Simulation summary

With r²SCAN+rVV10, we obtain for the (321) surface of Sr3B2N4 [Pm-3m] (remark: may be polar) a surface energy of 1.3 J/m². With r²SCAN, we obtain for the (10-14) surface of ScInO3 [R3c] a surface energy of 1.6 J/m².